DFT results

Task: estimate the HSE06 result for an O vacancy with added NH near the interface of amorphous SiO2 on β-Ga2O3(-201) (1.0 Å into the β-Ga2O3 from interface 1) (remark: one site in one model; the passivant doesn't stay bonded at the defect).
Answer: net spin moment (charge state +1) 1 μB and largest Hirshfeld spin of one atom, on N (charge state +1) 0.80 μB

Q: What does HSE06 give for a regular Si atom (as a self-trapping site) near the interface of SiO2 on Si(110) (4.4 Å from interface 1 in a-SiO₂, coordinated by 4 O) (remark: one site in one model)?
A: The net spin moment (charge state 0) is 0.00 μB.

Q: What does HSE06 give for a Si dangling bond (backed by two Si and one Ge, a model of the Pb1 centre) with N in place of the Si near the interface of SiO₂ on Si₀.₇₅Ge₀.₂₅(001) with the in-plane lattice parameter of the Si₀.₇₅Ge₀.₂₅ fixed to that of Si (at a depth of 1.0 Å in the Si₀.₇₅Ge₀.₂₅ from interface 1) (remark: one site in one model)?
A: The net spin moment (charge state 0) is 0.00 μB, the length of the N atom's shortest bond, to Si (charge state 0) is 1.744 Å and the intrinsic atomic orbital (IAO) charge of the N atom (charge state 0) is -1.00 e.

Task: estimate the HSE06 result for C on O's site with added F near the interface of amorphous Al2O3 on amorphous InGaZnO4 (1.2 Å into the amorphous InGaZnO4 from interface 1) (remark: one site in one model).
Answer: net spin moment (charge state +4) 1 μB and largest Hirshfeld spin of one atom, on C (charge state +4) 0.49 μB